Calculations on Pb replacing Ga (PbGa) in α-silver gallium oxide (sublattice concentration 1/13) with PBEsol yield an energy of substitution of 3.9 eV.
Calculations on ordered PdGe0.5Si0.5(100) surface (space group #4) (14.8 Å thick film) with HSE03 (remark: doubtful: it includes the strain energy of another functional's geometry) yield a surface energy σ of 0.7 J/m².
Calculations on a neutral Si vacancy (VSi) in Ge11Si (space group #5) (48-atom supercell, Si-rich conditions) with rev-vdW-DF2 (remark: doubtful: it includes the strain energy of another functional's geometry) yield a defect formation energy of 1.2 eV.
Calculations on beta-LiPb with r2SCAN yield a density of states within about 0.4 eV of the Fermi energy of 0.330 states/eV per atom.
Calculations on V3FeN (space group #63) with MACE-MPA-0 (machine-learned potential) yield an incompressibility of 174 GPa.
With PBEsol, we obtain for CuBiO3(001) surface (space group #14) (8.4 Å thick film) a CBM depth below vacuum of 4.9 eV.
Calculations on La2Ni2O5 (space group C2/c) with PBEsol (remark: doubtful) yield a cell volume per atom of 12 Å3/atom.
With HSE06, we obtain for Ca2Sn2AsP(110) surface (space group #99) (11.8 Å thick film) a work function of 3.9 eV.
With PET-MAD-S 1.6 (machine-learned potential), we obtain for the (101) surface of Ag2CdI4 (space group I-42m) (5.7 Å film) a surface energy σ of 0.1 J/m².
Calculations on a neutral Ag vacancy (VAg) (site 1 of 2) in Pd12Ag3Cu (space group #123) (32-atom supercell, referenced to the pure elements) with PBEsol yield a defect formation energy of 1.6 eV.
Calculations on Zn3CdHg2O6 (space group #8) with LDA (remark: doubtful: it includes the strain energy of another functional's geometry) yield an enthalpy of formation of -1.2 eV per atom.
Calculations on Na2ZnPH (space group P21/m) with vdW-DF3-opt1 (remark: doubtful: it includes the strain energy of another functional's geometry) yield an enthalpy of formation of -0.4 eV per atom.
With MACE-MPA-0 (machine-learned potential), we obtain for LaScAs2Te2 (space group #31) a cell volume per atom of 26 Å3/atom.
With HSE06, we obtain for the (010) surface of Ca3YZr2N6 (space group C2/m) (10.0 Å film) a work function of 4.1 eV.
With PBEsol+D3(BJ), we obtain for CdGa2GeO6(001) surface (space group #15) (7.9 Å thick film) (remark: doubtful: it includes the strain energy of another functional's geometry) a surface energy σ of 1.5 J/m².
Calculations on a neutral Ag-on-In antisite (site 1 of 2) in Au12AgIn3 (space group Amm2) (32-atom cell) with r2SCAN yield a mean outward displacement of first-shell atoms from the defect site of -0.014 angstrom and a largest atomic shift in the host crystal of 0.027 angstrom.